Calculated properties

Si0.5Ge0.5(100)-(2×1), with one H on each dimer atom, surface Si atom (bonded to 3 Ge, and to W of the adsorbate; 0.1 Å below the adsorbate-free surface's top heavy atom) beside the adsorbed product of the step Si-H* + WF6 → Si-WF5* + HF, coverage 0.82 per nm² by r²SCAN ΔSCF on r²SCAN+rVV10 geometries (remark: its lab check passed, but had no case like this; one random arrangement of the alloy; the product may have lower forms) => ΔBE_initial(Si 2p3/2) vs. substrate peak 0.07 eV
amorphous In-Ga-Zn oxide (In:Ga:Zn = 1:4:1), Zn atom (bonded to 4 O; 2.98 Å from the defect) at an O vacancy (charge +2; the missing O was bonded to 3 Ga; nearest metals Ga at 2.3 Å, Ga at 2.3 Å, Ga at 2.9 Å, Zn at 3.0 Å and Ga at 3.0 Å) by r2SCAN meta-GGA (remark: such values missed their lab check; a learned potential made the glass; includes a lasting rearrangement of the glass; the sign means little, as η is near 1) => nuclear quadrupole coupling constant C_Q of ⁶⁷Zn 10.2 MHz, asymmetry parameter of the nuclear quadrupole interaction 0.97
clean (110) surface of tungsten, N atom (bonded to 3 H, and to W of the surface) of intact adsorbed NH3, surface coverage 0.88 nm⁻² by PBEsol ΔSCF on r²SCAN+rVV10 geometries (remark: not checked against measurements) => XPS chemical shift of N 1s vs. N bonded to 3 H in NH3(g) (adsorbate-free surface work function added) -0.45 eV
Ge [Fd-3m], Ag on Ge's site at the 30° Shockley partial, Burgers vector 1/6⟨112⟩, line along ⟨110⟩, glide plane (111), core structure: glide set, with its core atoms paired along the line, one defect per 16.1 Å of line by r2SCAN meta-GGA (remark: this method missed its lab check in Si) => defect–dislocation binding energy for q = -1, positive for attraction 1.30 eV
α-cristobalite SiO2(101) with 4.9 single silanols per nm², band of the umbrella of CH3 bonded to C (one mode per cell) at the reacting site after the step O-MoCl4* + AlEt3 → O-MoEtCl3* + AlEt2Cl (earlier: MoCl5 binds at O-H and loses Cl as HCl), 1.6 nm² cell by DFT (PBEsol) (remark: not checked against measurements; another conformer than in r2SCAN+rVV10; the product may have lower forms) => IR intensity per cell with the field normal to the surface 3.8 km/mol
non-crystalline In-Zn oxide of metal composition In:Zn = 1:5, O atom (bonded to 4 Zn at 1.92 to 1.98 Å), defect-free, melt-quenched sample 3 by r2SCAN meta-GGA (remark: such values missed their lab check; a learned potential made the glass; the sign means little, as η is near 1) => ¹⁷O QCC (C_Q) -2.26 MHz, asymmetry parameter of the nuclear quadrupole interaction 0.91
clean GaN:Mg (10-10) (one Mg on the closest like outermost-layer site not bonded to the site of interest), reaction Ga(CH3)3(g) → Ga(CH3)2* + CH3* (dissociative adsorption; Ga(CH3)2 goes to the N atom and CH3 to the Ga atom) at two bonded surface atoms (bare Ga and bare N), cell cross-section 1.32 nm² parallel to the surface by transition-state theory on rev-vdW-DF2//r²SCAN+rVV10 (remark: r2SCAN+rVV10 missed its lab check on barriers; a lower path may exist) => log10 of the number of barrier crossings per second per free site from the gas at 1 Torr, 1100 °C 4.4
the reaction C2H5* + O* → C2H4* + OH* on Rh(100) by optB88-vdW//rev-vdW-DF2 (remark: not checked against measurements) => reaction energy with each species adsorbed separately -0.47 eV
solvated second intermediate (INT2) in OH⁻ cleavage of the Si-Si bond of cluster Si(SiH3)F2-SiH3 (Si model) in aqueous solution, 2 further explicit waters, etchant at 1 mol/L, associative path; at this point: with the bond broken and a new group on the center by B3LYP-D4/C-PCM => internuclear distance of the scissile Si–Si bond to the leaving group 4.102 Å, Si-O bond length (entering group) 1.616 Å, new bond–leaving group bond angle 46 degrees
zinc blende cadmium telluride, Ir_Cd by r²SCAN+rVV10 => Q_Bader(Ir), q = +2 -0.22 e, Q_Bader(Ir), q = 0 -0.14 e, Q_Bader(Ir), q = -1 -0.31 e
H/ML-MoS2 at 5.7 H per nm², simulation cell with a 1.40 nm² cross-section parallel to the surface by r²SCAN+rVV10 (remark: a rebuilt layer, which a real surface needn't reach; its electronic state is in doubt) => mean net atomic charge (Bader) after modification, surface Mo with 1 added H neighbors 1.23 e
isolated In adatom on Re(0001) at an A step (square microfacet) by r²SCAN+rVV10 (remark: this method missed its lab check on metal adatoms) => step-foot adsorption energy, E_ads = E(slab+atom) − E(slab) − E(atom) -4.038 eV